DFT results

monoclinic ZrO2 (space group P21/c), Ga on Zr's site next to N on O's site, charge +1, spin 1/2, on the O site with 3 Zr at a mean 2.09 Å, about C1 symmetry, nucleus: Zr with 6 O at 2.03 to 2.30 Å and 1 N at 2.23 Å, 2.23 Å from the atom with the most spin | PBEsol on HSE06 geometries (remark: this charge is never the stable one; the isotropic part is numerically unsure by about 3 MHz; the isotropic part lacks core polarization) | isotropic ⁹¹Zr hyperfine coupling a 6.49 MHz
HfO4Zr (space group Pc), La_Hf–Al_Zr center, polar orthorhombic phase, Hf and Zr in alternate (001) planes, charge -1, spin 1/2, about C1 symmetry, nucleus: Zr with 7 O at 2.02 to 2.36 Å, 3.66 Å from the atom with the most spin | r²SCAN on HSE06 geometries (remark: this charge is never the stable one; the isotropic part is numerically unsure by about 3 MHz; the isotropic part lacks core polarization; in a test radical the isotropic part was over 25% off the all-electron value) | isotropic ⁹¹Zr hyperfine coupling a 2.33 MHz